First-principles data

Q: What does r2SCAN+rVV10 give for a surface Ru atom (bonded to H and 9 Ru, and to Si of the adsorbate; 0.1 Å above the adsorbate-free surface's top heavy atom; one of 3 alike) beside reacted SiH3(NMe2) (split into C2H6NSi (on Ru) and 3 × H (on Ru)) on bare Ru(0001) (coverage 0.99 per nm²) (remark: other products may be lower)?
A: The length of the Ru–H bond is 1.80 Å, the smallest bonded Ru–Ru distance is 2.62 Å, the maximum Ru–Ru bond length is 2.83 Å and the d(Ru–Si_ads) is 2.35 Å.